DFT results

With r2SCAN on r2SCAN+rVV10 geometries, we obtain for the 180° domain boundary on (10-10) in wurtzite Al₀.₉₁₇Ga₀.₀₈₃N (IDB* boundary (zigzag), random-alloy model with 216 sites, one configuration only) (remark: not checked against measurements) a wall energy of 251 mJ/m² and a mean barrier for the wall to move one step, held flat of 556 mJ/m².
With r2SCAN+rVV10, we obtain for the 180° domain boundary on (31-40) in wurtzite ZnS (IDB* with kinks 3.5 u.c. apart, migration step = shift of the existing kinks) (remark: not checked against measurements) a wall energy of 191.1 mJ/m², a barrier for the whole wall to move one step of 64.6 mJ/m², a field that removes the barrier for the whole wall to move at 0 K of 22 MV/cm and a change in polarization across the wall of 128.5 μC/cm².
With DFT (PBEsol), we obtain for the 180° polarization domain wall on the (110) plane of orthorhombic Hf₀.₅Zr₀.₅O₂ (space group No. 29, Pca2_1) (with the tetragonal pattern kept and the polar layers shifted by half a cell, cations ordered in planes that alternate along a) (remark: not checked against measurements) a wall energy of 372.9 mJ/m², a barrier for the whole wall to move one step (with oxygen staying in its cation tetrahedron) of 26.5 mJ/m² and a change in polarization across the wall (with oxygen staying in its cation tetrahedron) of 109.0 μC/cm².
Calculations on the 180° domain wall on (010) in polar orthorhombic (Pca21) HfO2 (with the tetragonal pattern kept and the polar layers in register, strained across the polar axis by -3% along a and 0% along b) with HSE06 on r2SCAN+rVV10 geometries (remark: not checked against measurements) yield a wall energy of 408.2 mJ/m² and a barrier for the whole wall to move one step (with oxygen staying in its cation tetrahedron) of 35.8 mJ/m².
Calculations on the 180° domain boundary on (31-40) in wurtzite InN (IDB* structure, kink-kink separation 3.5 cells, kink-mediated wall motion using the existing kinks, ε_biax = +2% (⊥ polar axis)) with r2SCAN+rVV10 (remark: not checked against measurements; one structure has almost no gap) yield a wall energy of 220.9 mJ/m² and a barrier for the whole wall to move one step of 77.2 mJ/m².
Calculations on the 180° polarization domain wall on the (010) plane of orthorhombic Hf₀.₉₂₉Si₀.₀₇₁O₂ (space group No. 29, Pca2_1) (wall type with switched tetragonal distortion and zero relative shift of the polar layers, equivalent locally to Pbca, one random distribution of the cations, 168 sites in the model) with PBEsol on r2SCAN+rVV10 geometries (remark: not checked against measurements) yield a wall energy of 6 mJ/m².
Calculations on the (11-20)-oriented 180° wall in LiTaO₃ (R3c) (ferroelectric Y wall, ε_11 = ε_22 = -3% (3 ∥ polar axis)) with DFT (PBEsol) (remark: not checked against measurements) yield a wall energy of 84.6 mJ/m², a barrier for the whole wall to move one step of 45.0 mJ/m² and a change in polarization across the wall of 134.0 μC/cm².
Calculations on the 180° domain boundary on (10-10) in wurtzite AgI (IDB*, zigzag orientation, biaxial strain ε = -3% in the plane normal to [0001]) with DFT (PBEsol) (remark: not checked against measurements; sensitive to the k-mesh; a lower form on the path isn't counted) yield a wall energy of -46.7 mJ/m².